{"compound": "electron-attachment-induced cleavage of vapor-phase SiCl₂BrI into neutral SiCl₂I and the atomic bromine anion", "method": "B2GP-PLYP-D3(BJ)//ωB97X-D3(BJ)", "remark": "not checked against measurements", "0 K thermochemical limit for the reaction [eV]": 0.51}
{"compound": "zinc-blende Si₀.₅Ge₀.₅", "system": "complex of an interstitial hydrogen atom and an interstitial fluorine atom, an ordered alloy, charge 0, C3v symmetry, local vibrational mode: the 2nd highest of 5, mainly a stretch of Si-F", "method": "HSE06 at r2SCAN's lattice", "vibrational wavenumber in the harmonic approximation using a cell with 64 sites and a single k point [cm^-1]": 614}
{"compound": "monoclinic HfO2", "space_group": "P21/c", "system": "Tc on Hf's site, net spin 1 μB at charge +2 and 2 μB at charge +1", "method": "r2SCAN", "remark": "this method missed its lab check", "charge-state transition level (+2/+1) referenced to the VBM [eV]": 0.56, "charge-state transition level (+2/+1) under the CBM [eV]": 4.02}
{"compound": "SiF₂N(CH₃)₂* → N(CH₃)₂* + SiF₂* on Si-terminated IrSi(011) (b < a < c)", "method": "harmonic transition-state theory on rev-vdW-DF2", "remark": "this method missed its lab check on barriers", "log10 of the forward rate constant in s⁻¹ at 200 °C": 7.9, "log10 of the forward rate constant in s⁻¹ at 300 °C": 8.9, "log10 of the forward rate constant in s⁻¹ at 400 °C": 9.6, "log10 of the reverse reaction rate per site in s⁻¹ at unit coverages and 300 °C": 10.0}
{"compound": "organosilicate glass (SiCOH) with two methyl groups to three Si (modelled as Si27C18O45H54)", "system": "reaction Si-CH3 + NH3 → Si-NH2 + CH4 of one molecule with one Si-CH3 bond, at one 1.84 Å bond picked as typical, with the attacked Si bonded to 3 O and 1 C, and the leaving C to 3 H and 1 Si at angles of 109°, 110° and 113° to the bond", "method": "r2SCAN+rVV10", "remark": "barely checked against measurements; the glass is a bond-switching model; probably about 0.2 eV too low, to judge by coupled cluster on molecules", "ΔE‡ (relative to the separated gas molecule and glass) [eV]": 2.23, "activation energy E_a from the lowest-energy pre-reaction state at the bond [eV]": 2.53}
{"compound": "HF-mediated Si–O bond scission in the SiO₂ model cluster Si(OSiH₃)₂(OCH₃)-OSiH₃ in water", "system": "associative pathway, 3 additional explicit waters, etchant concentration 1 mol/L", "method": "B3LYP-D4/C-PCM", "remark": "this method missed its lab check", "free energy difference at 25 °C between the two points that fix the ωB97M-V barrier (upper minus lower) [kJ/mol]": 73.0}
{"compound": "ordered Sc₀.₁₂₅Al₀.₈₇₅N", "space_group": "Cm, #8", "system": "zinc substituting for aluminum, ordered alloy, Wyckoff position 2a, coordinated by 4 N at an average distance of 1.91 Å", "method": "r2SCAN with HSE06 band edges + a polaron self-interaction correction", "remark": "such peaks were too low in GaN; this method missed its lab check on levels", "PL band maximum ħω_max for radiative capture of a CBM electron in charge state 0 [eV]": 3.47}
{"compound": "reaction MoCp2* + O* → Mo(Cp)* + cyclo[CH(O)CHCHCHCH]* on Mo(321)", "method": "harmonic transition-state theory on rev-vdW-DF2", "remark": "this method missed its lab check on barriers; the barrier may be far too high, as the path may not begin at the reactant's lowest pose; only an estimate, as no saddle converged", "200 °C forward rate constant per site at unit coverages, log10(k/s⁻¹)": -16.3, "300 °C forward rate constant per site at unit coverages, log10(k/s⁻¹)": -11.0, "400 °C forward rate constant per site at unit coverages, log10(k/s⁻¹)": -7.3, "log10 of the reverse reaction rate per site in s⁻¹ at unit coverages and 300 °C": 1.8}
{"compound": "carborundum (SiC)", "space_group": "P6₃mc, #186", "system": "single Shockley stacking fault (1SSF) (3,1) on the (0001) plane, 4H polytype, Zhdanov notation read towards the Si face, 2% biaxial tensile strain in the plane", "method": "HSE06 on r2SCAN geometries", "remark": "not checked against measurements", "fault energy per unit area [mJ/m²]": 13.6}
{"compound": "isolated W adatom on W(211)", "method": "transition-state theory on r2SCAN+rVV10 with PBEsol's prefactor", "remark": "this method missed its lab check on barriers; the program warned about an electronic state; the slab's magnetism may be an artefact", "jump rate per path in the next-easiest direction after the easiest at 25 °C [s⁻¹]": 2.2e-40, "jump rate per path in the next-easiest direction after the easiest at 100 °C [s⁻¹]": 6.2e-30, "jump rate per path in the next-easiest direction after the easiest at 250 °C [s⁻¹]": 5e-18, "jump rate per path in the next-easiest direction after the easiest at 400 °C [s⁻¹]": 2e-11}
{"compound": "a 2-atom Cu cluster on Si(111), with one CH3 on each top Si atom", "system": "lowest form found, unreacted with the surface", "method": "rev-vdW-DF2", "remark": "the same calculation in r2SCAN+rVV10 missed its lab check; may include a change of the surface itself", "energy per metal atom referenced to the bulk phase of the metal [eV]": 2.23, "E_b/n relative to isolated gas-phase atoms (positive = bound) [eV]": 1.37}
{"compound": "pseudomorphic Re on bare TaC(100)", "method": "PBEsol", "remark": "the same calculation in r2SCAN+rVV10 missed its lab check on wetting", "formation energy per atom of monolayer 1 relative to the unstrained bulk metal (negative = wetting) [eV]": 1.90, "energy change per atom on transferring metal from its unstrained bulk to monolayer 2 [eV]": -0.51, "energy change per atom on transferring metal from its unstrained bulk to monolayer 3 [eV]": 0.41, "difference in surface energy between the 1 ML-covered and clean substrate, film atoms referenced to the bulk metal [J/m2]": 3.08, "cohesive energy per atom of the first monolayer on the substrate, including film–substrate bonding, vs. free atoms (positive = bound) [eV]": 6.88}
{"compound": "a-Ga-Zn-O (cation ratio Ga:Zn = 1:1)", "system": "Ga atom (neighbours O at 1.88, 1.89, 1.95, 1.99 and 2.00 Å; nearest metal Ga at 3.11 Å; 5.58 Å from the defect) at an O vacancy holding one H (charge 0; as H on metal; the missing O was bonded to 2 Ga and 1 Zn; nearest metals Zn at 1.9 Å, Ga at 1.9 Å, Ga at 2.3 Å, Zn at 3.3 Å and Ga at 3.3 Å)", "method": "r2SCAN", "remark": "a learned potential made the glass; this form is never the stable one in HSE06", "l = 0 component of the spin population in the atom's PAW augmentation sphere [electrons]": -0.001, "p-electron spin moment of the atom within its PAW sphere [electrons]": -0.002, "d-orbital spin population in the atom's PAW sphere [electrons]": 0.000}
{"compound": "gallium mononitride (GaN)", "system": "complex of an interstitial hydrogen atom and manganese substituting for gallium, charge state +1, Cs symmetry", "method": "HSE06 at r2SCAN's lattice", "H-N bond distance at the defect site [Å]": 1.011, "H···N distance from the defect H atom to the nearest acceptor it points toward [Å]": 2.541}
{"compound": "Sn_Co defect 0.7 Å beneath the Si-terminated (111) surface of CoSi₂", "system": "Sn moves off-site on relaxation", "method": "rev-vdW-DF2", "remark": "this method missed its lab check on pure metals; the thin clean slab is slightly more stable with its upper planes slid", "substitution energy (Sn taken from solid α-Sn, Co returned to ferromagnetic solid Co) [eV]": 1.23}
{"compound": "CO/Rh(211) adsorption system", "method": "detailed balance with unit sticking on RPBE//rev-vdW-DF2", "remark": "the same calculation in rev-vdW-DF2 missed its lab check on binding energies", "log₁₀ of the desorption rate coefficient in s⁻¹ at 200 °C": -2.3, "log₁₀ of the desorption rate coefficient in s⁻¹ at 300 °C": 0.9, "log₁₀ of the desorption rate coefficient in s⁻¹ at 400 °C": 3.0}
{"compound": "the gas-phase dissociation WBr6 → WBr5 + Br", "method": "PBE0-D3(BJ)//ωB97X-D3(BJ)", "remark": "not checked against measurements", "bond dissociation energy at 0 K [eV]": 1.45}
{"compound": "a-InGaZnO (In:Ga:Zn = 3:1:2)", "system": "O atom (neighbours Ga at 1.91 Å (which has 4 O), In at 2.14 Å (5 O), In at 2.14 Å (5 O); 2.58 Å from the defect) at an O vacancy (charge +2; the missing O was bonded to 3 In; nearest metals In at 2.1 Å, In at 2.2 Å, In at 2.6 Å, In at 2.7 Å and Zn at 3.6 Å)", "method": "LAK ΔSCF on r2SCAN geometries", "remark": "not checked against measurements; a learned potential made the glass; without the cell's charged background, about 0.2 eV higher per unit of positive charge", "ΔBE(O 1s) relative to the O mean in the defect-free film [eV]": 0.74}
{"compound": "the gas-phase ion-pair formation e⁻ + Si(OH)2(OEt) → Si(OH)2⁺ + OEt⁻ + e⁻", "method": "ωB97M-V//ωB97X-D3(BJ)", "remark": "not checked against measurements", "0 K thermochemical limit for the reaction [eV]": 10.18}
{"compound": "chlorine-passivated germanium (001) surface with 2×1 periodicity", "system": "reaction GeH2(g) + Cl* → GeH2Cl* (insertion in a surface bond) at a surface Ge atom, surface supercell of 2.56 nm²", "method": "rev-vdW-DF2//r2SCAN+rVV10", "remark": "not checked against measurements", "adsorption energy before reaction (negative if bound) [eV]": -1.30, "overall reaction energy, from the separated reactants to the product [eV]": -2.05}
{"compound": "A-type lanthanum sesquioxide", "system": "erbium substituting for lanthanum", "method": "r2SCAN with HSE06 band edges", "remark": "the carriers may be the host's own; a charge may not be stable", "max. stable charge state q [e]": 2}
{"compound": "elementary step cyclo[CH₂CH₂CH₂CHCHCH]* → 1,3-CHD* + H* over Ru(101̄1)", "system": "chd: 1,3-cyclohexadiene", "method": "optB88-vdW//rev-vdW-DF2", "remark": "the same calculation in rev-vdW-DF2 missed its lab check", "energy barrier for the surface reaction from the adsorbed initial state [eV]": 0.06}
{"compound": "vacuum-separated Hf₀.₅Zr₀.₅O₂ (001) slab containing 6 cation planes and constructed from the tetragonal structure (space group P42/nmc)", "system": "orientation given in the axes of a 3.6 × 3.6 × 5.2 Å cell, Hf planes alternating with Zr planes, 1 HCl per surface, in-plane cell area 26 Å²", "method": "one-shot HSE06 on r2SCAN+rVV10 orbitals and geometries", "remark": "not checked against measurements", "bulk energy difference ΔE, parent phase minus monoclinic (P21/c) phase [meV per cation]": 125.5}
{"compound": "scission of surface-bound Ti(NH)I4 into surface-bound TiI4 and NH on the N/Ti termination of TiN(100)", "method": "harmonic transition-state theory on r2SCAN+rVV10//rev-vdW-DF2", "remark": "the same calculation in rev-vdW-DF2 missed its lab check on barriers; the saddle has no imaginary mode on a rigid slab", "log10 of the forward rate constant in s⁻¹ at 200 °C": -11.6, "log10 of the forward rate constant in s⁻¹ at 300 °C": -7.5, "log10 of the forward rate constant in s⁻¹ at 400 °C": -4.6}